Calculated properties

Formula & Space group & Method & Result \\
\hline
CrFe$_2$GaC & P4/mmm, no. 123 & r²SCAN & energy of formation 0.04 eV per atom \\
TaPd$_3$Au & C2/m, no. 12 & r²SCAN & electrons per atom (filled shells, Ta 5d) 3.8; band centre from the Fermi level (filled shells, Ta 5d) -3.23 eV; electrons per atom (filled shells, Pd 4d) 9.2; band centre from the Fermi level (filled shells, Pd 4d) -3.30 eV; electrons per atom (filled shells, Au 5d) 9.6; band centre from the Fermi level (filled shells, Au 5d) -4.91 eV \\
Ba2NiTe4O10Cl2 & P-1 & r2SCAN+U & bulk over shear modulus 1.84; longitudinal sound speed 3.69 km/s; transverse sound speed 2.07 km/s; mean sound speed 2.31 km/s; Debye temperature 259 K; minimum lattice thermal conductivity 0.62 W/(m K) \\
V4Al41 & F-43m & r²SCAN & colour CIELAB (L*) 87; colour CIELAB (a*) 1; colour CIELAB (b*) -2; colour CIELAB (C*) 3 \\
Ti$_3$CrGa$_2$C$_2$ & P3m1, no. 156 & r²SCAN & electrons per atom (filled shells, Ti 3d) 2.8; band centre from the Fermi level (filled shells, Ti 3d) -2.47 eV; electrons per atom (filled shells, Cr 3d) 5.0; band centre from the Fermi level (filled shells, Cr 3d) -2.53 eV; electrons per atom (filled shells, Ga 4s) 1.2; band centre from the Fermi level (filled shells, Ga 4s) -6.09 eV \\
La11In9Al4 & Cmmm & r²SCAN & states at the Fermi level 0.56 per eV per atom \\
Li$_2$BeGeSe$_4$ & I$\bar{4}$, no. 82 & HSE06 & calculated least direct gap 3.23 eV; calculated band gap with spin-orbit coupling 2.78 eV \\
LiCoUS$_3$ & P2$_1$/m, no. 11 & r2SCAN shifted to the HSE06 gap & refractive index at 589 nm (at 38° from c) 2.80; refractive index at 589 nm (at 51° from a) 3.31; refractive index at 589 nm (along b) 3.85 \\
CoPd$_2$Se$_4$ & Imma, no. 74 & r²SCAN & mean Bader charge (Co) 0.57 e; mean Bader charge (Pd) 0.20 e; mean Bader charge (Se) -0.24 e \\
EuNi$_5$As$_3$ & Cmcm, no. 63 & r²SCAN & volume 14.7 Å³ per atom \\
CaLaAsSe & R3m, no. 160 & r2SCAN+SOC & valence split off energy 0.28 eV; valence spin splitting 0.00 meV; conduction spin splitting 0.00 meV; conduction spin splitting coefficient α 0.14 eV Å \\
Y$_3$PtIn$_3$Ge$_2$ & P$\bar{6}$2m, no. 189 & r²SCAN & interband ε2 (3 eV) 19; interband ε2 (5 eV) 7.2 \\